First-principles data

Within PBE, the (11-20) surface of NiAg (P-6m2) (5.5 Å film) is found to have a mean NN distance of 2.485 Å, a vertical distance between the film's topmost and bottommost nuclei of 4.360 Å and a smallest interatomic separation of 2.339 Å.
Within PBE+D3(BJ), a nanosheet of Ga$_{2}$TeSe (R3m) (layer number N = 1) is found to have a mean NN distance of 2.514 Å, an out-of-plane distance between the outermost atoms of 4.907 Å and an a-axis length of 3.931 Å.
The (110) surface of chalcopyrite NaPN2 (I-42d) (8.8 Å film) was studied in PBEsol, where its mean NN distance equals 1.801 Å, its vertical distance between the film's topmost and bottommost nuclei equals 8.072 Å and its smallest interatomic separation equals 1.530 Å.
Within LDA, the (110) surface of AuSn4 (Ccce) (5.7 Å film) is found to have a mean NN distance of 2.736 Å, a vertical distance between the film's topmost and bottommost nuclei of 4.604 Å and a smallest interatomic separation of 2.716 Å.
Within PBEsol, the (0 0 1) facet of Au$_{6}$Ag (C2/m) (film thickness 19.1 Å) is found to have a mean NN distance of 2.810 Å, a vertical distance between the film's topmost and bottommost nuclei of 17.74 Å and a smallest interatomic separation of 2.719 Å.
Within PBEsol, the (10$\bar{1}$0) facet of TaMoN$_{2}$ (P$\bar{3}$m1) (film thickness 9.9 Å) is found to have a mean NN distance of 2.128 Å, a vertical distance between the film's topmost and bottommost nuclei of 8.710 Å and a smallest interatomic separation of 2.086 Å.
Within PBEsol, the (11$\bar{2}$0) facet of HfN (P6$_{3}$/mmc) (film thickness 9.4 Å) is found to have a mean NN distance of 2.167 Å, a vertical distance between the film's topmost and bottommost nuclei of 7.697 Å and a smallest interatomic separation of 2.063 Å.
Within PBE, the (11$\bar{2}$0) facet of MgZnO$_{2}$ (P3m1) (film thickness 6.6 Å) is found to have a mean NN distance of 1.926 Å, a vertical distance between the film's topmost and bottommost nuclei of 5.035 Å and a smallest interatomic separation of 1.886 Å.
Within PBEsol, the (010) surface of CuBiS2 (Pnma) (7.8 Å film) is found to have a mean NN distance of 2.307 Å, a vertical distance between the film's topmost and bottommost nuclei of 6.456 Å and a smallest interatomic separation of 2.214 Å.
The (11-20) surface of Ga2AlAsSb2 (P3m1) (6.4 Å film) was studied in r²SCAN, where its mean NN distance equals 2.551 Å, its vertical distance between the film's topmost and bottommost nuclei equals 4.917 Å and its smallest interatomic separation equals 2.423 Å.
The (1 0 0) facet of Sr$_{2}$Ca$_{2}$Bi$_{2}$O (Imm2) (film thickness 12.0 Å) was studied in PBEsol, where its mean NN distance equals 2.712 Å, its vertical distance between the film's topmost and bottommost nuclei equals 9.963 Å and its smallest interatomic separation equals 2.247 Å.
The (10$\bar{1}$0) facet of NiFe (R$\bar{3}$m) (film thickness 3.6 Å) was studied in PBE, where its mean NN distance equals 2.408 Å, its vertical distance between the film's topmost and bottommost nuclei equals 2.710 Å and its smallest interatomic separation equals 2.386 Å.